First-principles data

compound & space group & system & experiment & method & remark & effective mass of electrons [mₑ] \\
\hline
LaAlO3 & Imma & - & - & PBEsol & - & 0.63 \\
NbLiCl6 & No. 148 & -0.8% uniaxial strain along [0001] & - & PBEsol & - & 1.44 \\
Li3PO4 & Pnma & - & - & LDA & - & 0.64 \\
AlGaCu2O4 & No. 164 & -1% uniaxial strain along [0001] & - & PBEsol & - & 0.56 \\
Li7TaO6 & R3 & - & - & AM05 & doubtful & 2.46 \\
ZrCuLi2NaSe4 & No. 111 & - & - & PBEsol & - & 0.85 \\
As2Se3 & No. 12 & - & As2Se3 (phase not stated): electron mass = 0.36 m_e & LDA & - & 0.20 \\
Mg3N2O8 & P21/c & +1% uniaxial strain along [001] & - & PBE & - & 0.51 \\
MgRbCsSe2 & No. 115 & - & - & LDA & - & 0.33 \\
GeBiSbTe4 & No. 166 & +2% uniaxial strain along [1-100] & - & rVV10 & - & 0.12 \\
ordered In0.5Al1.5O3 & No. 146 & - & - & PBE & - & 0.35 \\
ordered Zr0.25Ti0.75O2 & No. 21 & +1.2% biaxial strain in the (100) plane & - & GFN1-xTB (tight binding) & doubtful & 1.30 \\
Ga3InTeSe3 & No. 156 & - & - & PBE+D3 & - & 0.08 \\
zincblende CdS & No. 216 & - & CdS (hexagonal, P63mc): electron mass = 0.21 m_e & r²SCAN & - & 0.14 \\
ordered Si0.5Ge2.5N4 & No. 6 & -1% biaxial strain in the (010) plane & - & PBEsol & - & 0.30 \\
ZrPb2SiO6 & No. 38 & - & - & r2SCAN+rVV10 & - & 0.31 \\
ordered Hf0.25Zr0.75O2 & No. 115 & - & - & r2SCAN+D3(BJ) & - & 0.90 \\
alpha-GaPO4 & P3121 & +0.75% biaxial strain in the (0001) plane & - & PBE & doubtful: the differences between the cells may be largely numerical noise or rounding & 0.52 \\
GeTi3O8 & No. 47 & - & - & PBEsol & - & 0.61 \\
8H-SiC & P63mc & +1.6% biaxial strain in the (10-10) plane & unstrained SiC (phase not stated): electron mass = 0.6 m_e & GFN1-xTB (tight binding) & - & 0.53 \\
Sn3GeO4 & P21 & -3% biaxial strain in the (010) plane & - & rev-vdW-DF2 & - & 0.33 \\
Zn2Ge2AsP3 & C2 & at 6 GPa & - & PBE & doubtful & 0.35 \\
BAl3P2As2 & No. 156 & - & - & LDA & - & 0.16 \\
cubic TaKO3 & - & - & electron mass = 0.8 m_e (perovskite, density-of-states, Seebeck coefficient) & PBEsol & - & 0.38 \\